We ran DFT (r2SCAN) on a-Al-Sn-Zn-O (Al:Sn:Zn = 1:2:4) containing an H_i defect (remark: a learned potential made the glass; not checked against measurements) and found that its standard deviation over sites of the lowest single-hop barrier for proton transfer to another O, charge +1 is 0.24 eV. We ran HISS on interstitial F in amorphous Ga-Zn oxide (Ga:Zn = 1:1) (remark: a learned potential made the glass; not checked against measurements; a lower hop is often missed; one hop doesn't show how mobile it is) and found that its σ_site of the lowest single-jump barrier for F migration, charge -1 is 0.53 eV.